MoWS2Se2 (P-6m2, No. 187), Sb-on-S substitution (Sb_S), 1 in 8 by PBE+D3(BJ) -> a-axis lattice constant 3.238 Å, unit-cell parameter c 12.44 Å, mean distance between the dopant and its 3 nearest neighbours 2.732 Å, ΔV/V (per-atom volumes) 1.560 %
AlGa3N3As (P3m1, No. 156), C-on-N substitution (C_N) (site 3 of 3), 1 in 12 by DFT-PBE -> a-axis lattice constant 3.366 Å, unit-cell parameter c 11.49 Å, mean distance between the dopant and its 4 nearest neighbours 1.981 Å, ΔV/V (per-atom volumes) -0.404 %